{"formula": "amorphous InGaZnO4", "case": "O atom (of a hydroxyl; neighbours Zn at 1.94 Å (which has 4 O), In at 2.14 Å (6 O), Zn at 2.14 Å (5 O); H at 0.986 Å; 0.99 Å from the defect) at interstitial H (charge +1; as a hydroxyl; nearest metals In at 2.4 Å, Zn at 2.5 Å, Zn at 2.6 Å, In at 2.6 Å and Ga at 2.7 Å)", "xc": "HSE06 on r2SCAN geometries", "remark": "such values missed their lab check; a learned potential made the glass", "¹⁷O quadrupolar coupling constant C_Q [MHz]": -4.73, "electric-field-gradient (EFG) asymmetry η": 0.84}